[r2SCAN + SOC] trigonal SrMg2P2 in No. 164: intrinsic electrical conductivity in the a direction divided by the relaxation time at 900 K = 0.00028 ×10¹⁸ per Ω m s, intrinsic σ/τ along c at 900 K = 0.00011 ×10¹⁸ per Ω m s
[r²SCAN] hexagonal LaMg4Cu in No. 189: Drude plasma frequency in the a direction = 2.4 eV, c-axis plasma frequency = 4.9 eV